GGA-PBEsol gives the Li$_\text{Ga}$ defect in β-Ga$_{2}$O$_{3}$ in C2/m (tetrahedral gallium position, defect charge -2) a distance from Li to O (the 2 nearest O) of 1.88 Å, a stretching force constant between Li and O (the 2 nearest O) of 3.1 eV/Å², a distance from Li to O (the 3rd nearest O) of 1.91 Å, a stretching force constant between Li and O (the 3rd nearest O) of 2.6 eV/Å², a distance from Li to O (the 4th nearest O) of 1.96 Å and a stretching force constant between Li and O (the 4th nearest O) of 1.7 eV/Å².